DFT results

TiCl4 adsorbed on bare Ir(111), coverage 0.98 per nm², intact
functional: r2SCAN+rVV10
shortest bond length between an Ti atom of the adsorbate and an Ir atom of the surface: 2.37 Å
shortest bond length between an Cl atom of the adsorbate and an Ir atom of the surface: 2.41 Å
largest change in d(Ti–Cl) from the free to the adsorbed molecule: 0.262 Å

TiCl4 adsorbed on bare IrO2(110), coverage 0.83 per nm², intact
functional: rev-vdW-DF2
remark: may include a relaxation of the slab itself; partly dissociated, with a bond stretched by over 18%; the thin slab distorts; at best metastable, as a reacted form is lower in r2SCAN+rVV10
shortest bond length between an Ti atom of the adsorbate and an Ir atom of the surface: 2.51 Å